{"formula": "Zr4Mg5 (101) surface", "sg": "I4/mmm", "case": "7.6 Å slab", "xc": "DFT-LDA", "remark": "doubtful: it includes the strain energy of another functional's geometry", "surface energy [J/m2]": 1.46}